Relaxed structures from a DFT study of the gas-phase protolysis RhH(CO)4 + CH3CH2OH → Rh(CH3CH2O)(CO)4 + H2

They can include metastable forms and fragments. Learned potentials proposed many of the starting structures.

A free molecule (6 C, 5 H, 5 O and 1 Rh atoms, singlet), relaxed in ωB97X-D3(BJ):
17
pbc="F F F"
Rh 1.324 0.593 0.253
C -2.364 -1.489 -0.42
H -2.391 -2.05 0.527
H -3.388 -1.162 -0.665
H -2.014 -2.17 -1.212
C -1.428 -0.293 -0.301
H -1.445 0.281 -1.252
H -1.818 0.401 0.476
O -0.141 -0.756 0.009
C 2.762 1.825 0.502
O 3.609 2.569 0.649
C 1.034 1.121 -1.643
O 0.851 1.371 -2.734
C 2.44 -1.068 0.562
O 2.982 -2.049 0.719
C 0.298 1.272 1.817
O -0.313 1.604 2.713
